Formula & Symmetry & Case & Method & Remark & E$_{vac}$ − E$_{VBM}$ [eV] \\
\hline
Mo2 S5 Se3 W2 & - & I on the Se site (site 2 of 3) in a sheet, x_I = 11.1% & PBEsol & doubtful & 3.87 \\
Hf1 S6 Sn2 & R$\bar{3}$ & 2D sheet, 1L & r2SCAN+rVV10 & - & 7.15 \\
InBP2 & R3m & (11-20) surface, 3.7 Å film & PBE & - & 5.37 \\
Sb2 Se1 Te2 & R3m & 2D sheet, 2 monolayers & PBE+D3(BJ) & doubtful & 4.78 \\